Computed values

CdIn4P4S (R3m, #160)
functional: HISS
theoretical widest gap near the Fermi level: 1.740 eV
theoretical gap between filled and empty levels: 1.740 eV

Mn6Co6WGe5 (Cm, #8), close pair
functional: BEEF-vdW
remark: doubtful: it includes the strain energy of another functional's geometry
interaction energy of the pair (negative for attraction): -0.719 eV